r2SCAN meta-GGA gives CaIrPtGa2 in P4/nmm an elastic tensor component C11 of 161 GPa, an elastic tensor component C12 of 88.2 GPa, an elastic tensor component C13 of 110 GPa, an elastic tensor component C33 of 163 GPa, an elastic tensor component C44 of 29.8 GPa and an elastic tensor component C66 of 40.9 GPa.
r2SCAN meta-GGA gives WFeCo2 in P4/mmm an elastic tensor component C11 of 324 GPa, an elastic tensor component C12 of 248 GPa, an elastic tensor component C13 of 194 GPa, an elastic tensor component C33 of 451 GPa, an elastic tensor component C44 of 183 GPa and an elastic tensor component C66 of 210 GPa.
r2SCAN meta-GGA gives Lu2Ni2In in P4/mbm an elastic tensor component C11 of 147 GPa, an elastic tensor component C12 of 76.0 GPa, an elastic tensor component C13 of 78.1 GPa, an elastic tensor component C33 of 125 GPa, an elastic tensor component C44 of 57.4 GPa and an elastic tensor component C66 of 49.9 GPa.
r2SCAN meta-GGA gives MnPdSb4 in P2/m an elastic tensor component C44 of 28.1 GPa, an elastic tensor component C55 of 52.6 GPa, an elastic tensor component C66 of 42.6 GPa, an elastic tensor component C15 of 1.1 GPa, an elastic tensor component C25 of -2.7 GPa and an elastic tensor component C35 of 0.2 GPa.
r2SCAN+rVV10 gives BaSb2 in P2_1/m an elastic tensor component C46 of 4.7 GPa.
r2SCAN meta-GGA predicts that Sc2MnGaC in P4/mmm has an elastic tensor component C11 of 256 GPa, an elastic tensor component C12 of 24.9 GPa, an elastic tensor component C13 of 47.6 GPa, an elastic tensor component C33 of 232 GPa, an elastic tensor component C44 of 86.3 GPa and an elastic tensor component C66 of 60.1 GPa.
r2SCAN+rVV10 predicts that hexagonal Ge2Sb2Te5 in P-3m1 has an elastic tensor component C11 of 89.8 GPa, an elastic tensor component C12 of 18.4 GPa, an elastic tensor component C13 of 21.2 GPa, an elastic tensor component C33 of 45.1 GPa, an elastic tensor component C44 of 27.4 GPa and an elastic tensor component C14 of -12.5 GPa.
r2SCAN meta-GGA predicts that Mg3Ag2Ga in P4/mmm has an elastic tensor component C11 of 74.5 GPa, an elastic tensor component C12 of 62.5 GPa, an elastic tensor component C13 of 57.1 GPa, an elastic tensor component C33 of 80.3 GPa, an elastic tensor component C44 of 52.5 GPa and an elastic tensor component C66 of 44.7 GPa.
r2SCAN+rVV10 predicts that La4RhIrTe2 in P2/m has an elastic tensor component C11 of 106 GPa, an elastic tensor component C12 of 45.2 GPa, an elastic tensor component C13 of 50.3 GPa, an elastic tensor component C22 of 106 GPa, an elastic tensor component C23 of 50.3 GPa and an elastic tensor component C33 of 108 GPa.
r2SCAN+rVV10 gives C9H18N2O4 in P2_1 an elastic tensor component C44 of 6.1 GPa, an elastic tensor component C55 of 3.5 GPa, an elastic tensor component C66 of 4.1 GPa, an elastic tensor component C15 of -0.3 GPa, an elastic tensor component C25 of 0.6 GPa and an elastic tensor component C35 of -0.2 GPa.
r2SCAN meta-GGA gives AgPt(PO4)2 in P-1 an elastic tensor component C45 of 9.3 GPa, an elastic tensor component C46 of 11.7 GPa and an elastic tensor component C56 of 21.1 GPa.
r2SCAN meta-GGA gives BaZrO3 in I4/mcm an elastic tensor component C11 of 279 GPa, an elastic tensor component C12 of 97.7 GPa, an elastic tensor component C13 of 92.0 GPa, an elastic tensor component C33 of 318 GPa, an elastic tensor component C44 of 89.0 GPa and an elastic tensor component C66 of 116 GPa.
r2SCAN meta-GGA predicts that BaPt2GaSi in P4/nmm has an elastic tensor component C11 of 140 GPa, an elastic tensor component C12 of 85.3 GPa, an elastic tensor component C13 of 87.7 GPa, an elastic tensor component C33 of 115 GPa, an elastic tensor component C44 of 42.2 GPa and an elastic tensor component C66 of 1.7 GPa.
r2SCAN meta-GGA predicts that Tm2Mo2C3 in C2/m has an elastic tensor component C11 of 338 GPa, an elastic tensor component C12 of 110 GPa, an elastic tensor component C13 of 112 GPa, an elastic tensor component C22 of 310 GPa, an elastic tensor component C23 of 92.9 GPa and an elastic tensor component C33 of 292 GPa.
r2SCAN+U+rVV10 predicts that CoTa2F12 in P-1 has an elastic tensor component C24 of 0.6 GPa, an elastic tensor component C25 of -0.9 GPa, an elastic tensor component C26 of 0.7 GPa, an elastic tensor component C34 of -0.6 GPa, an elastic tensor component C35 of -3.2 GPa and an elastic tensor component C36 of 1.8 GPa.
r2SCAN meta-GGA gives Sr5Ga4 in C2/m an elastic tensor component C11 of 29.9 GPa, an elastic tensor component C12 of 26.6 GPa, an elastic tensor component C13 of 17.0 GPa, an elastic tensor component C22 of 57.2 GPa, an elastic tensor component C23 of 17.1 GPa and an elastic tensor component C33 of 48.0 GPa.
r2SCAN meta-GGA gives HfTaW in Imma an elastic tensor component C44 of 80.1 GPa, an elastic tensor component C55 of 63.5 GPa and an elastic tensor component C66 of 58.0 GPa.
r2SCAN meta-GGA gives HfPdZn11 in C2/m an elastic tensor component C46 of 1.3 GPa.
r2SCAN meta-GGA predicts that B2 LuZn has an elastic tensor component C11 of 113 GPa, an elastic tensor component C12 of 56.4 GPa and an elastic tensor component C44 of 62.0 GPa.
r2SCAN meta-GGA predicts that Sc3Ru3SiAs2 in P-62m has an elastic tensor component C11 of 307 GPa, an elastic tensor component C12 of 111 GPa, an elastic tensor component C13 of 99.6 GPa, an elastic tensor component C33 of 280 GPa and an elastic tensor component C44 of 94.3 GPa.
r2SCAN meta-GGA gives Ca3Mg2Pd4 in C2/m an elastic tensor component C44 of 28.3 GPa, an elastic tensor component C55 of 21.4 GPa, an elastic tensor component C66 of 24.0 GPa, an elastic tensor component C15 of 1.8 GPa, an elastic tensor component C25 of 1.9 GPa and an elastic tensor component C35 of 3.4 GPa.
r2SCAN meta-GGA predicts that Li3Cu2O4 in C2/m has an elastic tensor component C44 of 33.9 GPa, an elastic tensor component C55 of 34.9 GPa, an elastic tensor component C66 of 57.3 GPa, an elastic tensor component C15 of -50.7 GPa, an elastic tensor component C25 of -14.0 GPa and an elastic tensor component C35 of -21.2 GPa.
r2SCAN+U gives SrVF4 in C2/c an elastic tensor component C44 of 32.9 GPa, an elastic tensor component C55 of 23.2 GPa, an elastic tensor component C66 of 30.9 GPa, an elastic tensor component C15 of 1.6 GPa, an elastic tensor component C25 of 1.4 GPa and an elastic tensor component C35 of 0.6 GPa.
r2SCAN meta-GGA gives Sr5In2 in Ibam an elastic tensor component C44 of 17.0 GPa, an elastic tensor component C55 of 14.6 GPa and an elastic tensor component C66 of 16.4 GPa.